Within DFT-PBEsol, TiTaAl₂ (space group P4/mmm, no. 123) is found to have an average volume per atom of 16.1 Å³ per atom.